First-principles data

MS-B86bl run on WMoN (space group Pmmn, no. 59) finished: N(E) within ~0.4 eV of EF = 0.351 states/eV per atom, mixing enthalpy with respect to Pmmn Mo₂N and Pmmn W₂N = 15.45 meV/atom
MS-B86bl run on Ti4InGa (space group C2/m) finished: formation energy from the elements = -0.29 eV per atom
DFT-LDA run on Al₂ZrGe (space group I4/mmm, no. 139) finished: N(E) within ~0.2 eV of EF = 0.407 states/eV per atom, avg. Fermi velocity vF = 5.108 10⁵ m/s
DFT (PBEsol) run on OsRbCsO₄ (space group I4̄, no. 82) finished: electron band mass = 2.91 m_0
evGW0@r2SCAN run on RhAgK₂H₆ (space group P3̄m1, no. 164) finished: calculated direct band gap = 4.394 eV
DFT (PBEsol) run on GaIn₂AsSb₂ (space group Cm, no. 8) finished: volume = 23.9 Å^3/atom
DFT-LDA run on NiCoNbSi₂ (space group I4̄m2, no. 119) finished: magnetic moment = 0.00 Bohr magnetons per atom
DFT (r2SCAN) run on AuPO₄ (gold(III) phosphate) (space group C2/c, no. 15) (remark: without LO-TO splitting) finished: ω_max(Γ) = 1085 cm-1